Calculated properties

Ga3Bi5 (space group P-3m1, no. 164) / r2SCAN+rVV10 / ΔH_f: 0.01 eV atom⁻¹
CuGaP (space group F-43m, no. 216) / r2SCAN+rVV10 / atomic volume: 16.1 Å3/atom